Computed values

SevenNet-l3i5 (machine-learned potential) gives Co₂Cu₃Al₂ (R3m) a modulus of rigidity (Hill average) of 51.46 GPa, an E_VRH of 140.3 GPa, a C11 of 237.5 GPa, a C12 of 135.0 GPa, a C13 of 122.4 GPa and a C33 of 310.1 GPa.
DFT-HSE06 gives a neutral boron-on-silicon antisite defect in Fe₆BSi₂ (P31m) (supercell of 27 atoms) a density of electronic states g(E) within roughly 0.4 eV on either side of the Fermi level of 0.252 states/eV per atom, a near-E_F spin polarization of -45.28 %, a total spin magnetic moment of the cell of 43.38 μ_B and a largest single-site spin moment (m_max) of 2.791 μ_B.
DFT-r2SCAN predicts that a neutral Pd vacancy (site 3 of 3) in La2ScPd4Si3 (P-4m2) (30-atom cell) has an average outward breathing displacement of the defect's nearest neighbours of -0.076 Å and a largest atomic shift in the host crystal of 0.334 Å.
r2SCAN+rVV10 gives a neutral oxygen-site vacancy (site 2 of 3) in Li₂MnTeO₆ (C2) (supercell of 30 atoms) a calculated widest gap in the density of states around E_F of 1.248 eV and a calculated E_LUMO − E_HOMO of 1.248 eV.
DFT-r2SCAN predicts that Cd4FeOSe4 (I-4) has a lattice parameter a of 9.121 Å and a unit-cell parameter c of 5.910 Å.
DFT-PBEsol gives a neutral Pt vacancy in Pt3Pd3Zn (P63/m) (28-atom cell, from the pure elements) an energy of formation of 1.1 eV.
DFT-r2SCAN predicts that fluorite-type PtSn₂(311) surface (thickness t = 9.7 Å) has a density of electronic states g(E) within roughly 0.2 eV on either side of the Fermi level of 0.401 states/eV per atom.
SevenNet-0 (machine-learned potential) predicts that La4Ni4Ge2AsP (Imm2) has an average volume per atom of 21 Å3/atom.
vdW-DF2 gives Cl substituting for Se (6-fold site) in Bi8Se3 (C2/m) (1 in 9) (remark: doubtful) a substitution energy E_sub of -0.7 eV.
DFT-PBEsol gives zinc at the cadmium position (site 2 of 3) in ordered Mg₀.₁₂₅Cd₀.₈₇₅O (P3m1) (on 1 of 21 sublattice sites) a calculated E_LUMO − E_HOMO of 0.057 eV.
BLYP predicts that a neutral native nickel interstitial in Zr₃Ti₄NiSi₈ (Pm) (supercell of 32 atoms) (remark: doubtful: the average over energy may be far from the value at the Fermi level itself, and can even change the other way) has a density of electronic states g(E) within roughly 0.4 eV on either side of the Fermi level of 0.466 states/eV per atom.
DFT-PBEsol gives TiMo₂(101̄1) surface (P3̄m1) (thickness t = 8.9 Å) an E_vac − E_F of 4.0 eV.
DFT-r2SCAN gives ordered FeNi₆Al₀.₅Ga₀.₅ (I4/mmm) a calculated band-gap energy of 0.0 eV.
DFT-HSE06 gives Ga2AlB2As5 (Cm) a calculated band-gap energy of 1.1 eV.
BEEF-vdW gives the (100) surface of Nb2Ir2In (P4/mbm) (7.7 Å film) a surface energy per unit area of 2.2 J/m^2.
r2SCAN+rVV10 predicts that Ti₆NiAg₃Al₂ (I4mm) has an average volume per atom of 16 Å3/atom.
DFT-PBEsol gives arsenic at the phosphorus position (site 3 of 4) in PtSi₄P₄ (P1) (dopant: As, 25%) a calculated E_LUMO − E_HOMO of 0.000 eV.
DFT (LDA) gives LaVO4 (I41/a) (remark: doubtful: it includes the strain energy of another functional's geometry) a heat of formation of -3.4 eV/atom.
PET-MAD-S 1.6 (machine-learned potential) gives ZrTa₈Nb₂ (C2/m) a modulus of rigidity (Hill average) of 27.72 GPa, an E_VRH of 77.30 GPa, a Voigt-Reuss-Hill Poisson ratio ν_VRH of 0.394, a longitudinal wave speed c_L in a polycrystal of 3.368 km s⁻¹, a polycrystalline transverse sound velocity of 1.407 km s⁻¹ and a Debye temperature from elastic constants of 178.8 K.
WC gives ordered Mg₀.₇₅Hg₀.₂₅Se (P4̄3m) an electron band mass of 0.14 m_0.
DFT-r2SCAN gives iron at the cobalt position (13-fold site) in ScTi₂Co₃ (P4/mmm) (on 1 of 12 sublattice sites) (remark: doubtful) a density of electronic states g(E) within roughly 0.4 eV on either side of the Fermi level of 0.434 states/eV per atom, a near-E_F spin polarization of 58.98 %, a total spin magnetic moment of the cell of 7.355 μ_B and a largest single-site spin moment (m_max) of 1.385 μ_B.
DFT-r2SCAN gives NiAu₂(001) surface (C2/m) (thickness t = 13.4 Å) (remark: doubtful) an E_vac − E_F of 4.9 eV.
DFT-PBEsol gives UBiTe(101) surface (P4/nmm) (thickness t = 7.8 Å) an average nearest-neighbor distance of 3.068 Å, a z_max − z_min of the slab's atomic positions of 6.779 Å and a shortest interatomic distance of 3.046 Å.
PET-OMat-S (machine-learned potential) gives Rh₄Co(112̄0) surface (R3̄m) (thickness t = 5.3 Å) a surface energy per unit area of 2.4 J/m^2.